Simulation summary

Within LDA, 1L HfSe2 on 1L GaSe with parallel alignment and AbbA-CaB stacking order (site letters run upward, cations lowercase and anions uppercase, layers constrained to equal in-plane lattice constants) (remark: not checked against measurements) is found to have a total-energy difference E_tot − E_tot(AbbA BcA) of 21.12 meV per unit cell, a vertical distance between the nearest atomic planes of adjacent layers of 3.078 Å, an out-of-plane potential difference (top minus bottom, in vacuum) of 43.0 mV, an interlayer shear frequency ωS in the rigid-layer model of 10.4 cm⁻¹ and an interlayer breathing mode of rigid layers of 26.0 cm⁻¹.

a parallel bilayer of SnS2 on GaS midway between AbbA BcA and AbbA CaB stacking (sites lettered from the bottom, anions in capitals, strained to a common lattice) was studied in HSE06-D3(BJ) on r2SCAN+rVV10 geometries (remark: not checked against measurements; sensitive to the layer spacing, which this method didn't relax), where its total-energy difference E_tot − E_tot(AbbA BcA) equals 20.91 meV per unit cell.